DFT results

According to r2SCAN+SOC, C₁₂H₁₀O₂S₂ (space group P2₁/c) has a SOC-induced valence-band spin splitting of 0.00 meV, a valence-band spin-splitting coefficient α of 0.00 eV Å, a conduction-band spin splitting of 0.00 meV and a spin-splitting parameter α of the conduction band of 0.00 eV Å.

At the r2SCAN+rVV10 level, Li₃Tl₃CdBr₈ (space group R3̄m) shows a thallium 6s occupation number per atom of 1.9, an occupied Tl 6s band center relative to the valence band maximum of -3.84 eV, a thallium 6p occupation number per atom of 0.8, a cadmium 4d occupation number per atom of 10, an occupied Cd 4d band center relative to the valence band maximum of -7.69 eV and a bromine 4p occupation number per atom of 5.6.

At the DFT (r2SCAN) level, Y4RhSn8 (space group Pmm2) shows a 4d-projected local density of states at the Fermi level per eV per yttrium atom of 0.53, a 4d-projected local density of states at the Fermi level per eV per rhodium atom of 0.52, a 5s-projected local density of states at the Fermi level per eV per tin atom of 0.040 and a 5p-projected local density of states at the Fermi level per eV per tin atom of 0.30.

According to r2SCAN+U, Ra2TaMoO6 (space group Fm-3m) has an O quadrupolar coupling constant CQ (absolute value) of 2.56 MHz and a highest NQR transition frequency for O of 0.767 MHz.

At the DFT (r2SCAN) level, ordered Hf₀.₈₇₅Zr₀.₁₂₅O₂ (space group P1) shows a bulk modulus B of 219 GPa.

At the DFT (r2SCAN) level, Sr₂CaTi₃O₉ (space group P4/mmm) shows a density of states effective mass for electrons of 2.2 m_0, an effective conduction band density of states (300 K) of 7.9e+19 cm^-3, an energy offset of the second conduction band from the first of 0.00 eV, a hole effective mass of 1.9 m_0, a hole DOS mass mdh of 5.2 m_0 and a valence-band effective DOS at 300 K of 3e+20 cm^-3.

According to DFT (r2SCAN), Li₃TbDy₂S₆ (space group C2/m) has an electron effective mass along [010] of 0.44 m_0, an a-axis electron effective mass of 0.44 m_0 and a me* (⊥ ab) of 0.55 m_0.

At the DFT (r2SCAN) level, Ti₂Fe₂Co₂InAl (space group P4̄m2) shows a product of resistivity and electron mean free path along the least favourable axis of 83.1 ×10⁻¹⁶ Ω m².